With rSCAN, we obtain for SrHBr$_2$ in Pm a conduction-band effective mass of 0.57 m_0.
Calculations on S-site O (site 2 of 3) in copper zinc silicon sulfide (Cu$_2$ZnSiS$_4$) in Pmn2$_1$ (site fraction 1/16) with r²SCAN yield a substitution energy E$_{sub}$ of -1.49 eV.
Calculations on FeCoNi$_3$ (010) in Cmcm (17.3-Å-thick slab) with LDA yield a work function φ of 4.77 eV.
Calculations on Ba2SrB2O6 in C2/m with r²SCAN+D3(BJ) yield a computed E$_{gap}$ of 4.19 eV.
Calculations on a neutral vacancy on the Al sublattice (next to 6 Al, 4 Cu and 4 Ir) in Ru$_3$IrCu$_2$Al$_6$ in P4/mmm (48 atoms per supercell, pure elements as reference) with MACE-MPA-0 (machine-learned potential) yield an E$_{form}$ of 1.79 eV.
With HSE06, we obtain for Ga-site Ge (site 2 of 3) in Ga$_6$AlSb$_7$ in Imm2 (site fraction 1/12) (remark: doubtful) a substitution energy E$_{sub}$ of 1.41 eV.
With GGA-PBEsol, we obtain for Co$_3$Ag$_2$Al (100) in C2/m (12.2-Å-thick slab) a magnetization M of 0.77 Bohr magnetons per atom.
With LDA, we obtain for Tl$_2$Cu$_2$HfSe$_4$ in C2/m (remark: doubtful: the gap is so narrow that the bands may be inverted) a direction-averaged hole mass m$_h$ (harmonic mean) of 0.552 m_0.
With HSE06, we obtain for chalcopyrite AgGaSe2 in I-42d a computed largest energy gap near the Fermi level of 1.391 eV and a computed electronic gap between occupied and empty levels of 1.391 eV. Experiment gives it a band gap of 1.83 eV.
With vdW-DF3-opt1, we obtain for Y$_2$ScRh$_3$ (100) in Cmmm (9.4-Å-thick slab) a work function φ of 3.90 eV.
With SOGGA, we obtain for LaScZn$_8$Ga$_4$ in C2/m (remark: doubtful: it includes the strain energy of another functional's geometry) a formation energy from the elements of -0.27 eV/atom.
With r²SCAN, we obtain for Ba$_2$PdCu$_3$Sb$_4$ in P$\bar{4}$m2 (remark: doubtful) a DOS within ~0.4 eV of E$_F$ of 0.370 states/eV per atom.
With SOGGA, we obtain for Zr2PdS4 in I41/amd a computed electronic gap between occupied and empty levels of 0.000 eV.
Calculations on Te-site Ta in Na$_2$SiTeO$_6$ in R3 (site fraction 1/4) with HSE06 yield a computed largest energy gap near the Fermi level of 4.432 eV, a computed electronic gap between occupied and empty levels of 0.833 eV, a net spin magnetisation per cell of 1 μB and a maximum site-projected spin moment of 0.159 μB.
Calculations on Ti-site Hf (site 1 of 8) in Ti$_2$Ta in P2$_1$/m (site fraction 1/32) with r²SCAN+SOC (remark: doubtful: it includes the strain energy of another functional's geometry) yield a substitution energy E$_{sub}$ of 0.05 eV.
Calculations on a neutral vacancy on the Rb sublattice in Rb$_2$ScAgF$_6$ in R$\bar{3}$ (40 atoms per supercell) with r²SCAN yield an average outward breathing displacement of the defect's nearest neighbours of 0.127 angstrom and a maximum host-atom displacement of 0.361 angstrom.
Calculations on Hf$_3$AuGa$_3$ in C2/m with SCAN+rVV10 yield a DOS within ~0.4 eV of E$_F$ of 0.508 states/eV per atom.
Calculations on the (001) surface of Pt6Cu5Sb in Immm (5.9 Å film) with GGA-PBEsol yield a surface energy γ of 2.23 J/m².
Calculations on the neutral B interstitial in Mg$_2$RuPt$_9$ in P4/mmm (24 atoms per supercell, pure elements as reference) with rev-vdW-DF2 (remark: doubtful: it includes the strain energy of another functional's geometry) yield an E$_{form}$ of 0.44 eV.
With r²SCAN, we obtain for O-site Br in cupric oxide (CuO) in P4$_2$/mmc (site fraction 1/16) an a-axis length of 2.943 angstrom, a cell parameter along the c axis of 5.216 angstrom, an average bond length at the dopant site (4 nearest neighbors) of 2.307 angstrom and a change in cell volume per atom of 5.256 %.
With LDA, we obtain for In$_4$GaAs$_3$Sb$_2$ (11$\bar{2}$0) in R3m (8.7-Å-thick slab) (remark: doubtful: it includes the strain energy of another functional's geometry) a surface energy γ of 0.51 J/m².
Calculations on Bi2SSeTe in P21/m with HSE06+D3 yield a computed E$_{gap}$ of 0.79 eV.
Calculations on La$_3$AuZn$_2$ (110) in P4/mmm (10.5-Å-thick slab) with GGA-PBEsol yield a surface energy γ of 0.89 J/m².
With GGA-PBEsol, we obtain for Tl4Cr2F2I5Cl in C2/m an energy of mixing ΔE$_{mix}$ (reference states: Tl$_2$CrFCl$_3$ and Tl$_2$CrFI$_3$, both in space group Immm) of 5.623 meV atom⁻¹, a ν (Hill average) of 0.378, a longitudinal wave velocity of the polycrystalline aggregate of 2.390 km s⁻¹, a v$_t$ (polycrystal) of 1.059 km s⁻¹ and an elastic-constant Debye temperature T$_D$ of 116.6 K.
With HSE06, we obtain for Zn-site As in rocksalt zinc oxide in Fm$\bar{3}$m (site fraction 1/16) a computed largest energy gap near the Fermi level of 1.777 eV and a computed electronic gap between occupied and empty levels of 0.000 eV. As measured, undoped ZnO (phase not stated) has a band gap of 3.37 eV (bulk literature value).
With r²SCAN-L, we obtain for a neutral vacancy on the Pt sublattice in Pt$_2$Pd$_9$Ag in P4/mmm (24 atoms per supercell, pure elements as reference) (remark: doubtful: it includes the strain energy of another functional's geometry) an E$_{form}$ of 1.05 eV.
Calculations on BaCaIrGa in R3m with r²SCAN+D3(BJ)-ATM+SOC yield a DOS within ~0.2 eV of E$_F$ of 0.652 states/eV per atom and an average Fermi velocity of 2.735 10⁵ m/s.
Calculations on a neutral Hf-on-Zr antisite (site 2 of 3) in HfZr3WC5 in R3m (30-atom cell, from the pure elements) with GGA-PBEsol yield an E$_{form}$ of -0.17 eV.
Calculations on neutral antisite Pt on the Pd sublattice in Fe$_3$PtPdNi$_3$ in P4mm (32 atoms per supercell) with r²SCAN yield a DOS within ~0.4 eV of E$_F$ of 0.722 states/eV per atom, a spin polarization P close to the Fermi level of -61.42 %, a net spin magnetisation per cell of 48.21 μB and a maximum site-projected spin moment of 3.261 μB.
With HSE06, we obtain for Cd$_2$ZnS$_2$Te (100) in Imm2 (6.2-Å-thick slab) (remark: doubtful: the cells may differ in a second way, such as a distortion that only some of them made, so their differences needn't come from the stated change) a valence band maximum below the vacuum level of 5.93 eV.
Calculations on YPd3Se4 in Pm-3n with r²SCAN yield a computed electronic gap between occupied and empty levels of 0.000 eV.
With r²SCAN, we obtain for the (010) surface of GeSi2O6 in C2/c (11.1 Å film) a valence band maximum below the vacuum level of 6.88 eV.